indium gallium zinc oxide (InGaZnO4) (No. 10), point defect Au_Ga, cations ordered, energetically most favourable configuration at each charge
functional: DFT (r2SCAN)
remark: the supercell may bias an open shell's anisotropy; not checked against measurements
slope of the formation energy with tensile biaxial strain in the (001) plane (charge +1, Fermi level at the valence band top): -65 meV/%
slope of the formation energy with tensile strain under uniaxial stress along [100] (charge +1, Fermi level at the valence band top): 25 meV/%

cubic diindium trioxide, O_i–Si_In center, energetically preferred configuration in each charge state
functional: DFT (r2SCAN)
remark: the supercell may bias an open shell's anisotropy; not checked against measurements
slope of the formation energy with tensile biaxial strain in the (001) plane (charge +2, Fermi level at the valence band top, minimum over orientations): 12 meV/%
slope of the formation energy with tensile biaxial strain in the (001) plane (charge +2, Fermi level at the valence band top, maximum over orientations): 65 meV/%
slope of the formation energy with tensile strain under uniaxial stress along [110] (charge +2, Fermi level at the valence band top, minimum over orientations): -81 meV/%
slope of the formation energy with tensile strain under uniaxial stress along [110] (charge +2, Fermi level at the valence band top, maximum over orientations): 94 meV/%

baddeleyite-type hafnium(IV) oxide, Li_i–C_O center, energetically preferred configuration in each charge state
functional: DFT (r2SCAN)
remark: the supercell may bias an open shell's anisotropy; not checked against measurements
slope of the formation energy with tensile biaxial strain in the (001) plane (charge 0): -125 meV/%
slope of the formation energy with tensile strain under uniaxial stress along [100] (charge 0): -74 meV/%

α-quartz SiO2 (P3221), Sc on Si's site, in its lowest form at each charge
functional: hybrid DFT (HSE06)
remark: the supercell may bias an open shell's anisotropy; not checked against measurements
slope of the formation energy with tensile biaxial strain in the (001) plane (charge 0): -96 meV/%
slope of the formation energy with tensile strain under uniaxial stress along [100] (charge 0, minimum over orientations): -71 meV/%
slope of the formation energy with tensile strain under uniaxial stress along [100] (charge 0, maximum over orientations): 4 meV/%

beta-trisilicon tetranitride (No. 176), C_N–B_Si center, energetically preferred configuration in each charge state
functional: hybrid DFT (HSE06)
remark: the supercell may bias an open shell's anisotropy; not checked against measurements
slope of the formation energy with tensile biaxial strain in the (001) plane (charge +1, Fermi level at the valence band top): -205 meV/%
slope of the formation energy with tensile strain under uniaxial stress along [100] (charge +1, Fermi level at the valence band top, minimum over orientations): -82 meV/%
slope of the formation energy with tensile strain under uniaxial stress along [100] (charge +1, Fermi level at the valence band top, maximum over orientations): -21 meV/%

hafnium zirconate (HfZrO4) (No. 7), Vac_Zr–W_Hf center, alloy with ordered site occupancies, energetically preferred defect structure taken separately for each charge
functional: DD-r2SCAN
remark: the supercell may bias an open shell's anisotropy; not checked against measurements
slope of the formation energy with tensile biaxial strain in the (001) plane (charge -4, Fermi level at the valence band top): -65 meV/%
slope of the formation energy with tensile strain under uniaxial stress along [100] (charge -4, Fermi level at the valence band top): 67 meV/%

rutile SnO2 (P42/mnm), Mg on Sn's site, in its lowest form at each charge
functional: HSEsol
remark: the supercell may bias an open shell's anisotropy; not checked against measurements
slope of the formation energy with tensile biaxial strain in the (001) plane (charge 0): -63 meV/%
slope of the formation energy with tensile strain under uniaxial stress along [100] (charge 0): -13 meV/%

beta-gallium sesquioxide (No. 12), point defect O_i, energetically preferred configuration in each charge state
functional: hybrid DFT (HSE06)
remark: the supercell may bias an open shell's anisotropy; not checked against measurements
slope of the formation energy with tensile biaxial strain in the (001) plane (charge +1, Fermi level at the valence band top): -142 meV/%
slope of the formation energy with tensile strain under uniaxial stress along [100] (charge +1, Fermi level at the valence band top): -20 meV/%

A-lanthanum sesquioxide, point defect C_O, energetically preferred configuration in each charge state
functional: hybrid DFT (HSE06)
remark: the supercell may bias an open shell's anisotropy; not checked against measurements
slope of the formation energy with tensile biaxial strain in the (001) plane (charge -1, Fermi level at the valence band top): -54 meV/%
slope of the formation energy with tensile strain under uniaxial stress along [100] (charge -1, Fermi level at the valence band top): -9 meV/%

anatase titanium(IV) oxide (No. 141), point defect Fe_Ti, energetically preferred configuration in each charge state
functional: DD-r2SCAN
remark: the supercell may bias an open shell's anisotropy; not checked against measurements
slope of the formation energy with tensile biaxial strain in the (001) plane (charge 0): -58 meV/%
slope of the formation energy with tensile strain under uniaxial stress along [100] (charge 0): -23 meV/%

corundum (aluminum(III) oxide), Vac_O–N_O center, energetically preferred configuration in each charge state
functional: hybrid DFT (HSE06)
remark: the supercell may bias an open shell's anisotropy; not checked against measurements
slope of the formation energy with tensile biaxial strain in the (001) plane (charge 0): -61 meV/%
slope of the formation energy with tensile strain under uniaxial stress along [100] (charge 0, minimum over orientations): -40 meV/%
slope of the formation energy with tensile strain under uniaxial stress along [100] (charge 0, maximum over orientations): 5 meV/%

C-type yttrium sesquioxide, Vac_O–Vac_O center, energetically preferred configuration in each charge state
functional: DD-r2SCAN
remark: the supercell may bias an open shell's anisotropy; not checked against measurements
slope of the formation energy with tensile biaxial strain in the (001) plane (charge +1, Fermi level at the valence band top, minimum over orientations): -32 meV/%
slope of the formation energy with tensile biaxial strain in the (001) plane (charge +1, Fermi level at the valence band top, maximum over orientations): 6 meV/%
slope of the formation energy with tensile strain under uniaxial stress along [110] (charge +1, Fermi level at the valence band top, minimum over orientations): -20 meV/%
slope of the formation energy with tensile strain under uniaxial stress along [110] (charge +1, Fermi level at the valence band top, maximum over orientations): 25 meV/%